## MoTe2 [P21/m], sheet, 1 layer
DFT (LDA) results
cleaving energy: 0.2 J/m²

## ordered MgI1.25Br0.75 [Cm, no. 8], 2D form, 2 monolayers
r2SCAN+D3(BJ) results
cleaving energy: 0.2 J/m²

## 2H-WSSe [P63mc], sheet, 4 layers
PET-OMat-S+D3(BJ) (machine-learned potential) results
cleaving energy: 0.6 J/m²

## r-boron nitride [R3m, no. 160], 2D form, 3 monolayers
rev-vdW-DF2 results
cleaving energy: 0.4 J/m²

## 1T-hafnium(IV) selenide, 2D form, 4 monolayers
PBE+D3(BJ) results
cleaving energy: 0.5 J/m²

## ordered Sn0.75Ge0.25S2 [P2/m, no. 10], 2D form, 1 monolayer
PBE+D3(BJ) results
cleaving energy: 0.3 J/m²

## GeBi2Se2Te2 [R3m, no. 160], 2D form, 2 monolayers
DFT (LDA) results
cleaving energy: 0.4 J/m²

## cadmium dichloride (CdCl2) [R-3m, no. 166], 2D form, 3 monolayers
revPBE+D3(BJ) results
cleaving energy: 0.3 J/m²